Simulation summary

With GGA-PBEsol, we obtain for monoclinic Mg₂VTaN₄ [P2/m, No. 10] a calculated E_g of 0.00 eV.
Calculations on tetragonal ZrIr₈ [I4/mmm, No. 139] with DFT-LDA yield a calculated E_g of 0.00 eV.
With r2SCAN meta-GGA, we obtain for rhombohedral VCrO₂ [R3̄m, No. 166] (remark: not the ground state; doubtful: it relaxed to a cell whose proportions differ from the given one's by over 8%) a calculated E_g of 0.00 eV.
Calculations on cubic CoNb [Pm3̄m, No. 221] (on the lattice of CoV) with HSE06 hybrid DFT yield a calculated E_g of 0.00 eV.